DFT results

Q: What does DFT-LDA give for BaBiO$_{3}$ in P-1, triclinic (remark: doubtful: it includes the strain energy of another functional's geometry)?
A: The ΔH$_{f}$ is -2.2 eV per atom.

Q: What does MACE-MPA-0 (machine-learned potential) give for CdHg$_{2}$ZnTe$_{2}$S$_{2}$ in Amm2, orthorhombic?
A: The polycrystalline transverse sound velocity is 1.507 km/s and the Debye characteristic temperature from elastic data is 162.4 K.